Simulation summary

Compound, Space group, Case, Method, Remark, Result
GeSi₂O₆, #21, "-2.25% (001) biaxial strain, out-of-plane dimension fixed", DFT-PBEsol, doubtful, smallest first-neighbour distance of germanium 1.717 Å; longest center-to-vertex distance in the Ge coordination polyhedron 1.717 Å
GeSiO₄, #14, -, DFT-PBEsol, -, smallest first-neighbour distance of germanium 1.863 Å; longest center-to-vertex distance in the Ge coordination polyhedron 1.894 Å
HfY₂GeO₇, #8, -, DFT-r2SCAN, -, smallest first-neighbour distance of germanium 1.727 Å; longest center-to-vertex distance in the Ge coordination polyhedron 1.937 Å
ZrTiGe4O12, C2, +1.2% shear strain between [001] and [010], DFT-PBE, doubtful, smallest first-neighbour distance of germanium 1.761 Å
Ge2Ti2Te5, P-3m1, +2% uniaxial strain along [11-20], rev-vdW-DF2, doubtful, smallest first-neighbour distance of germanium 2.918 Å
Si₅GeN₈, #6, -, DFT-PBEsol, -, smallest first-neighbour distance of germanium 1.800 Å; longest center-to-vertex distance in the Ge coordination polyhedron 1.834 Å
Ge5Se4Te, C2/m, at 0.5 GPa, DFT-r2SCAN, doubtful, smallest first-neighbour distance of germanium 2.709 Å; longest center-to-vertex distance in the Ge coordination polyhedron 2.950 Å
CdMg₂Ge₃O₆, #8, -, DFT-PBEsol, -, smallest first-neighbour distance of germanium 1.910 Å; longest center-to-vertex distance in the Ge coordination polyhedron 2.204 Å